[DD-PBE0] an O vacancy in amorphous InGaZnO4 (cooled at 270 K/ps), 168-atom sample no. 8 (remark: a learned potential made the glass; not checked against measurements): energy separation E_C − E_T for the +2/0 transition between the lowest-energy sites of the two charge states = 0.40 eV
[DD-PBE0] substitutional chlorine impurity (Cl_O) in an amorphous oxide of Ga and Zn in the atomic ratio 2:1, mean over sites (remark: a learned potential made the glass; not checked against measurements; some of its traps are shallow in r2SCAN, and may ionise in a larger cell): (+/−) level's depth below the conduction band minimum = 0.38 eV